Calculated properties

## Si₀.₅Ge₀.₅/Si₀.₈₇₅Sn₀.₁₂₅ heterojunction on a (001) Si₀.₁₂₅Ge₀.₈₇₅ substrate
HSE06+SOC results
CBO (second layer relative to the first layer): -0.154 eV
VBO (first layer relative to the second layer): 0.109 eV
calculated band gap of the first layer: 0.747 eV
calculated band gap of the second layer: 0.703 eV

## Hg₀.₃₇₅Mg₀.₆₂₅S/MgS₀.₄₃₇₅Se₀.₅₆₂₅ heterojunction on a (001) InP substrate
HSE06+SOC results
CBO (second layer relative to the first layer): 1.140 eV
VBO (first layer relative to the second layer): 0.313 eV
calculated band gap of the first layer: 2.276 eV
calculated band gap of the second layer: 3.729 eV

## β-AlIn₀.₂₅Ga₀.₇₅O₃/β-Ga₂O₃ heterojunction on a (010) β-Al₀.₇₅Ga₁.₂₅O₃ substrate
a dielectric-dependent hybrid+SOC results
CBO (second layer relative to the first layer): -0.649 eV
calculated band gap of the first layer: 5.870 eV
calculated band gap of the second layer: 5.204 eV

## KNbO₃/K₀.₅Ag₀.₅TaO₃ heterojunction on a (001) K₀.₅Ag₀.₅TaO₃ substrate
a dielectric-dependent hybrid+SOC results
remark: this method failed a lab check: barrier for electrons
CBO (second layer relative to the first layer): 0.758 eV

## β-Al₀.₇₅Ga₁.₂₅O₃/β-Al₀.₂₅In₀.₂₅Ga₁.₅O₃ heterojunction on a (2̄01) β-Ga₂O₃ substrate
a dielectric-dependent hybrid+SOC results
CBO (second layer relative to the first layer): -0.457 eV
calculated band gap of the first layer: 5.731 eV
calculated band gap of the second layer: 5.051 eV

## In0.1875Al0.0625Ga0.75As0.4375P0.5625/Ge on Ge(110)
HSE06+SOC results
remark: this method failed a lab check: barrier for electrons
CBO (second layer relative to the first layer): -0.156 eV

## KNb₀.₇₅Sb₀.₂₅O₃/SrHfO₃ heterojunction on a (001) PrScO₃ substrate
a dielectric-dependent hybrid+SOC results
remark: this method failed a lab check: barrier for electrons
CBO (second layer relative to the first layer): 3.005 eV

## AlAs₀.₇₅Sb₀.₂₅/In₀.₆₂₅Ga₀.₃₇₅As heterojunction on a (001) InP substrate
HSE06+SOC results
CBO (second layer relative to the first layer): -0.779 eV
VBO (first layer relative to the second layer): -0.185 eV
calculated band gap of the first layer: 1.500 eV
calculated band gap of the second layer: 0.536 eV

## AlAs₀.₄₃₇₅P₀.₅₆₂₅/AlAs₀.₅₆₂₅P₀.₄₃₇₅ heterojunction on a (001) AlAs₀.₅₆₂₅P₀.₄₃₇₅ substrate
HSE06+SOC results
CBO (second layer relative to the first layer): 0.073 eV
VBO (first layer relative to the second layer): -0.057 eV
calculated band gap of the first layer: 2.022 eV
calculated band gap of the second layer: 2.038 eV

## β-In0.25Ga1.75O3/β-Al0.25In0.25Ga1.5O3 on β-Al0.25In0.25Ga1.5O3(001)
a dielectric-dependent hybrid+SOC results
CBO (second layer relative to the first layer): 0.160 eV
calculated band gap of the first layer: 4.781 eV
calculated band gap of the second layer: 4.929 eV

## GaN/In₀.₁₈₇₅Al₀.₁₈₇₅Ga₀.₆₂₅N heterojunction on a (101̄0) GaN substrate
HSE06+SOC results
CBO (second layer relative to the first layer): -0.259 eV
calculated band gap of the first layer: 3.222 eV
calculated band gap of the second layer: 2.969 eV

## InAs/In₀.₂₅Ga₀.₇₅As₀.₃₁₂₅Sb₀.₆₈₇₅ heterojunction on a (001) AlP₀.₂₅Sb₀.₇₅ substrate
HSE06+SOC results
CBO (second layer relative to the first layer): 0.570 eV
VBO (first layer relative to the second layer): -0.507 eV
calculated band gap of the first layer: 0.315 eV
calculated band gap of the second layer: 0.378 eV

## Al0.375Ga0.625As/GaAs0.75P0.25 on GaAs(001)
HSE06+SOC results
CBO (second layer relative to the first layer): -0.159 eV
VBO (first layer relative to the second layer): -0.147 eV
calculated band gap of the first layer: 1.812 eV
calculated band gap of the second layer: 1.506 eV

## La0.5Bi0.5Al0.75Y0.25O3/LaAlO3 on LaAlO3(001)
a dielectric-dependent hybrid+SOC results
remark: this method failed a lab check: barrier for electrons
CBO (second layer relative to the first layer): 1.081 eV

## GaSb/Al₀.₂₅Ga₀.₇₅As₀.₂₅Sb₀.₇₅ heterojunction on a (001) InAs substrate
HSE06+SOC results
CBO (second layer relative to the first layer): -0.074 eV
VBO (first layer relative to the second layer): 0.193 eV
calculated band gap of the first layer: 0.610 eV
calculated band gap of the second layer: 0.729 eV

## Ge/Si₀.₂₅Ge₀.₇₅ heterojunction on a (001) Si₀.₁₂₅Ge₀.₈₇₅ substrate
HSE06+SOC results
CBO (second layer relative to the first layer): -0.056 eV
VBO (first layer relative to the second layer): 0.206 eV
calculated band gap of the first layer: 0.707 eV
calculated band gap of the second layer: 0.857 eV

## KNb0.75Sb0.25O3/LaScO3 on GdScO3(001)
a dielectric-dependent hybrid+SOC results
remark: this method failed a lab check: barrier for electrons
CBO (second layer relative to the first layer): 3.354 eV

## Cd₀.₀₆₂₅Mg₀.₉₃₇₅S/ZnSe heterojunction on a (110) ZnSe substrate
HSE06+SOC results
CBO (second layer relative to the first layer): -0.461 eV
VBO (first layer relative to the second layer): -1.480 eV
calculated band gap of the first layer: 4.265 eV
calculated band gap of the second layer: 2.323 eV

## In₀.₂₅Ga₀.₇₅N/In₀.₁₂₅Ga₀.₈₇₅N heterojunction on a (0001) Mg₀.₂₅Zn₀.₇₅O substrate
HSE06+SOC results
CBO (second layer relative to the first layer): 0.282 eV
calculated band gap of the first layer: 2.292 eV
calculated band gap of the second layer: 2.682 eV

## In₀.₈₇₅Al₀.₁₂₅Sb/In₀.₅₆₂₅Al₀.₃₇₅Ga₀.₀₆₂₅Sb heterojunction on a (001) In₀.₈₇₅Al₀.₁₂₅Sb substrate
HSE06+SOC results
CBO (second layer relative to the first layer): 0.209 eV
VBO (first layer relative to the second layer): 0.040 eV
calculated band gap of the first layer: 0.305 eV
calculated band gap of the second layer: 0.554 eV

## In₀.₀₆₂₅Al₀.₉₃₇₅As₀.₈₁₂₅P₀.₁₈₇₅/Ge heterojunction on a (110) GaAs substrate
HSE06+SOC results
remark: this method failed a lab check: barrier for electrons
CBO (second layer relative to the first layer): -0.003 eV

## KTaO3/AgNbO3 on AgNbO3(001)
a dielectric-dependent hybrid+SOC results
remark: this method failed a lab check: barrier for electrons
CBO (second layer relative to the first layer): -0.574 eV

## LaLuO3/Ba0.5Sr0.5Zr0.75Sn0.25O3 on Ba0.5Sr0.5Zr0.75Sn0.25O3(001)
a dielectric-dependent hybrid+SOC results
remark: this method failed a lab check: barrier for electrons
CBO (second layer relative to the first layer): -1.510 eV

## Al0.375Ga0.625As0.8125P0.1875/Al0.5625Ga0.4375As0.6875P0.3125 on GaAs(001)
HSE06+SOC results
CBO (second layer relative to the first layer): -0.146 eV
VBO (first layer relative to the second layer): 0.152 eV
calculated band gap of the first layer: 1.884 eV
calculated band gap of the second layer: 1.890 eV

## In₀.₁₂₅Al₀.₈₇₅As₀.₁₈₇₅P₀.₄₃₇₅Sb₀.₃₇₅/In₀.₄₃₇₅Al₀.₅₆₂₅As heterojunction on a (001) InP substrate
HSE06+SOC results
CBO (second layer relative to the first layer): -0.083 eV
VBO (first layer relative to the second layer): 0.173 eV
calculated band gap of the first layer: 1.438 eV
calculated band gap of the second layer: 1.528 eV

## In₀.₆₂₅Ga₀.₃₇₅P/In₀.₁₈₇₅Ga₀.₈₁₂₅P heterojunction on a (110) GaAs substrate
HSE06+SOC results
CBO (second layer relative to the first layer): 0.166 eV
VBO (first layer relative to the second layer): -0.015 eV
calculated band gap of the first layer: 1.761 eV
calculated band gap of the second layer: 1.911 eV

## LaAl₀.₇₅Sc₀.₂₅O₃/LaGaO₃ heterojunction on a (001) LaGaO₃ substrate
a dielectric-dependent hybrid+SOC results
remark: this method failed a lab check: barrier for electrons
CBO (second layer relative to the first layer): -0.360 eV

## Hg₀.₀₆₂₅Zn₀.₉₃₇₅Se₀.₇₅Te₀.₂₅/Hg₀.₀₆₂₅Mg₀.₉₃₇₅S heterojunction on a (001) GaAs substrate
HSE06+SOC results
CBO (second layer relative to the first layer): 0.233 eV
VBO (first layer relative to the second layer): 1.838 eV
calculated band gap of the first layer: 1.737 eV
calculated band gap of the second layer: 3.809 eV

## In0.3125Al0.6875As0.5625Sb0.4375/InAs0.375P0.5Sb0.125 on GaSb(001)
HSE06+SOC results
CBO (second layer relative to the first layer): -0.804 eV
VBO (first layer relative to the second layer): 0.154 eV
calculated band gap of the first layer: 1.186 eV
calculated band gap of the second layer: 0.535 eV

## Al₀.₃₁₂₅Ga₀.₆₈₇₅As₀.₇₅Sb₀.₂₅/In₀.₁₈₇₅Al₀.₇₅Ga₀.₀₆₂₅As heterojunction on a (001) InP substrate
HSE06+SOC results
CBO (second layer relative to the first layer): 0.185 eV
VBO (first layer relative to the second layer): 0.481 eV
calculated band gap of the first layer: 1.049 eV
calculated band gap of the second layer: 1.716 eV

## Hg₀.₃₇₅Mg₀.₆₂₅Se/Hg₀.₅Mg₀.₅Se heterojunction on a (001) GaSb substrate
HSE06+SOC results
CBO (second layer relative to the first layer): -0.210 eV
VBO (first layer relative to the second layer): -0.088 eV
calculated band gap of the first layer: 1.657 eV
calculated band gap of the second layer: 1.359 eV

## In₀.₉₃₇₅Ga₀.₀₆₂₅As₀.₃₇₅P₀.₆₂₅/In₀.₆₈₇₅Al₀.₁₂₅Ga₀.₁₈₇₅As heterojunction on a (001) InP substrate
HSE06+SOC results
CBO (second layer relative to the first layer): -0.074 eV
VBO (first layer relative to the second layer): -0.190 eV
calculated band gap of the first layer: 0.971 eV
calculated band gap of the second layer: 0.708 eV